{"compound": "ordered Ga0.75Al0.25P", "space_group": "P-43m", "system": "substitutional Ni on the Al site, ordered alloy", "method": "hybrid DFT (HSE06)", "remark": "this method missed its lab check on levels", "emission width at 300 K (hole capture at charge -2) [eV]": 0.24}
{"compound": "3/4-ML Cl-covered GaN(0001) (ML = one Cl per top Ga)", "system": "ligand transfer Cl* + Zn(C2H5)2 → C2H5* + ZnCl(C2H5), which hands C2H5 to a top Ga atom (originally bonded to 3 N and 2 Cl), cell area 1.05 nm²", "method": "r2SCAN+rVV10", "remark": "other bonds change too; the polar slab has an unscreened field", "zero-point correction to the reaction energy (from the separated reactants to the separated products) [eV]": 0.05}
{"compound": "rutile TiO2", "space_group": "P42/mnm", "system": "Ta on Ti's site, charge 0, spin 1/2, about C2v symmetry, nucleus: O with 3 Ti at 1.86 to 2.03 Å, 2.03 Å from the atom with the most spin, mean of 2 alike, the lower in isotropic coupling's size of 2 such", "method": "DD-PBE0 on HSE06 geometries", "remark": "the defect's images may have set the spin's place; the sign means little, as η is near 1", "quadrupole coupling eQVzz/h of ¹⁷O [MHz]": 1.13}
{"compound": "the aqueous oxidation of the Ge-H bond of Ge(SiH3)2(OH)-H (a cluster model of SiGe) by H2O2", "system": "3 further explicit waters, etchant at 1 mol/L, multistep oxidation", "method": "ωB97M-V/C-PCM//B3LYP-D4", "remark": "this method missed its lab check; the change with temperature is unreliable; probably too high, as this functional overestimates saddles with a long O-O bond; ωB97M-V's barriers for Ge and SiGe are far above those from measured etch rates", "log10 of the Eyring rate per bond in s⁻¹ (80 °C, 1 mol/L of etchant)": -11.4}
{"compound": "amorphous In-Zn mixed oxide with a molar In-to-Zn ratio of 5:1", "system": "O atom (bonded to 3 In; 3.25 Å from the defect) at an O vacancy (charge 0; the missing O was bonded to 3 In; nearest metals In at 1.8 Å, In at 1.9 Å, In at 2.4 Å, Zn at 3.0 Å and In at 3.8 Å)", "method": "DFT (r2SCAN)", "remark": "not checked against measurements; a learned potential made the glass; with the core hole its sign may differ", "initial-state O 1s binding-energy shift (relative to its element's mean in the defect-free film) [eV]": -0.53, "initial-state O 1s binding-energy shift (relative to the same atom without the defect) [eV]": 0.00}
{"compound": "amorphous Al2O3 layer between (110)-oriented tungsten electrodes with an additional 6.2 oxygen atoms per square nanometre", "system": "O atom (bonded to 1 Si at 1.61 Å and 2 Al at 1.83 to 1.97 Å; bonded to the added Si; 3.8 Å into the amorphous Al2O3 from the electrode's outer plane) at Si on Al's site (3.1 Å into the amorphous Al2O3 from the electrode's outer plane) in a stack", "method": "r2SCAN ΔSCF", "remark": "atoms' shifts narrowly missed their lab check; one small model of the interface; the stack has a lower, rebuilt form; includes a wider rearrangement of the stack; the shift's zero is unsure by a few tenths of an eV", "core-level O 1s binding-energy shift (relative to the mean line 3 to 5.5 Å from the metal in the amorphous Al2O3 without the defect) [eV]": 0.83}
{"compound": "hexagonal lanthanum(III) oxide", "space_group": "P-3m1", "system": "B_i migration, path: the lowest for long-range travel within one plane, charge -1", "method": "DFT (r2SCAN)", "remark": "a change of spin could lower the barrier; a rival form or path lies close; not checked against measurements", "migration volume (positive if pressure raises the barrier) [Å³]": -13.3}
{"compound": "monoclinic zirconium oxide", "space_group": "P21/c", "system": "substitutional N on the O site, O sublattice position coordinated by 3 Zr atoms, mean separation 2.09 Å, total spin magnetization 1 μB (charge state 0), 0 μB (charge state -1), metastable state of the -1 defect", "method": "hybrid DFT (HSE06)", "remark": "one charge is never the lowest (negative U); such energies were too low in their lab check", "vertical emission energy if radiative (electron capture at charge 0) [eV]": 2.08, "vertical photoionization energy (electron release from charge -1) [eV]": 4.39}
{"compound": "the gas-phase ligand exchange PtF6 + SiH2I2 → PtF5I + SiH2FI", "method": "ωB97M-V//ωB97X-D3(BJ)", "remark": "not checked against measurements; strong spin-orbit coupling is left out", "reaction enthalpy at 298 K [kJ/mol]": -275.5, "Gibbs energy of reaction at 100 °C and 1 bar [kJ/mol]": -285.6, "Gibbs energy of reaction at 200 °C and 1 bar [kJ/mol]": -288.1, "Gibbs energy of reaction at 300 °C and 1 bar [kJ/mol]": -290.6, "Gibbs energy of reaction at 400 °C and 1 bar [kJ/mol]": -293.0}
{"compound": "beta-Ga2O3", "space_group": "C2/m", "system": "Sn on Ga's site next to a vacancy of O, on the Ga site with 4 O neighbours at a mean 1.84 Å and the O site with 3 Ga neighbours at a mean 1.91 Å, net spin 1 μB at charge +2 and 0 μB at charge +1, in a metastable form at charge +2", "method": "HISS", "remark": "one charge is never the lowest (negative U); the pair isn't bound at some charges; such values missed their lab check", "emission width at 0 K (electron capture at charge +2) [eV]": 0.51}
{"compound": "amorphous In-Zn mixed oxide with a molar In-to-Zn ratio of 1:5", "system": "Zn atom (bonded to 4 O and 1 H; to 4 O without the defect; 2.12 Å from the defect) at an O vacancy with one H 2.7 Å away (charge -1; as H on metal; the missing O was bonded to 4 Zn; the metals nearest to the vacant site are Zn at 1.6 Å, Zn at 1.7 Å, Zn at 1.7 Å, Zn at 2.8 Å and Zn at 3.1 Å)", "method": "LAK on r2SCAN geometries", "remark": "such values missed their lab check; a learned potential made the glass; metals trap two of the electrons, and in HSE06 such forms are almost never as stable as charge +1", "quadrupole coupling C_Q of ⁶⁷Zn [MHz]": 29.4}
{"compound": "α-quartz SiO2", "space_group": "P3221", "system": "Hf on Si's site next to interstitial Cu, charge +2, spin 1/2, about C1 symmetry, nucleus: Si with 4 O at 1.57 to 1.68 Å, 2.77 Å from the atom with the most spin", "method": "DD-PBE0 on HSE06 geometries", "remark": "the isotropic part lacks core polarization", "isotropic ²⁹Si hyperfine coupling a [MHz]": 2.62, "axial ²⁹Si hyperfine coupling b (A∥ = a + 2b) [MHz]": -0.57}